First-principles data

SnGe3 [R3m] | GGA-PBEsol | density of states within about 0.4 eV of the Fermi level: 0.087 states/eV per atom
Sc5Pt4Zn [P4/mmm] | rMS-RPBEl | density of states within about 0.4 eV of the Fermi level: 0.568 states/eV per atom
AgGePS [R3m] | GGA-PBEsol | density of states within about 0.4 eV of the Fermi level: 0.127 states/eV per atom
BaPt4In6 [P-6m2], Al substituting for In (12-fold site), 1 in 18 | GGA-PBEsol | density of states within about 0.4 eV of the Fermi level: 0.351 states/eV per atom
TiRh3 [Pm-3m], Ru substituting for Ti, 1 in 8 | HSE06 | density of states within about 0.4 eV of the Fermi level: 0.464 states/eV per atom
Hf5CuPb3 [P63/mcm], Ta substituting for Hf (8-fold site), 5% Ta | r²SCAN | density of states within about 0.4 eV of the Fermi level: 0.668 states/eV per atom
UCu2Si2 [I4/mmm], Sr substituting for U, 1 in 5 | BEEF-vdW | density of states within about 0.4 eV of the Fermi level: 0.881 states/eV per atom | spin polarisation near the Fermi level: 67.77 % | net spin moment of the cell: 9.393 μB | largest spin moment on one atom: 2.205 μB
CsCl-type LaAg [Pm-3m], Pd substituting for Ag, 1 in 16 | SG4 | density of states within about 0.4 eV of the Fermi level: 1.052 states/eV per atom
L10 VIr, Ga substituting for Ir, 6.25% Ga | r2SCAN+SOC | density of states within about 0.4 eV of the Fermi level: 0.915 states/eV per atom
Zr3FeSi3 [C2/m] | AM05 | density of states within about 0.4 eV of the Fermi level: 0.552 states/eV per atom
TaAl2C2 [P6_3/mmc], neutral Al on the Ta site, 40-atom cell | GGA-PBEsol (remark: doubtful: the average over energy may be far from the value at the Fermi level itself, and can even change the other way) | density of states within about 0.4 eV of the Fermi level: 0.199 states/eV per atom
ordered TaSe1.5Te0.5 [P-6m2], neutral interstitial O, 36-atom cell | rev-vdW-DF2 (remark: doubtful: the cells may differ in a second way, such as a distortion that only some of them made, so their differences needn't come from the stated change) | density of states within about 0.4 eV of the Fermi level: 0.671 states/eV per atom